## CoSi2 deposited by thermal ALD on Co/Si-terminated CoSi2(110), Co(iPr-amd)2 then SiH2Cl2, doses: 10 Pa for 2 s then 100 Pa for 10 s, with 5 s purges, iPr-amd: N,N'-diisopropylacetamidinate
a mean-field microkinetic model on rev-vdW-DF2 (worse than guessing on published processes) results
remark: this model missed its lab check; the precursor already loosens a ligand as it lands; the model has no sink for the precursor's carbon, so any that stays limits growth; some by-products' volatility is assumed; no growth of CoSi2, with solid C favoured; that may be false, as this functional puts deposition too far uphill
net number of Co atoms deposited per unit area per cycle at 100 °C: 0.00 atoms/nm²
net number of Si atoms deposited per unit area per cycle at 100 °C: 0.0071 atoms/nm²

## Co growth on Co(0001) by thermal ALD, half-cycle A: Co(CH2CHCH2)(CO)3, half-cycle B: NH3, doses: 10 Pa for 2 s then 100 Pa for 10 s, with 5 s purges
a mean-field microkinetic model on r2SCAN+rVV10//rev-vdW-DF2 (worse than guessing on published processes) results
remark: this model missed its lab check; the model has no sink for the precursor's carbon, so any that stays limits growth; saturation is unsure, as dense layers rebuild the surface; unlimited, CVD-like growth from an endless supply of gas, with solid C favoured
net number of Co atoms deposited per unit area per cycle at 200 °C: 0.31 atoms/nm²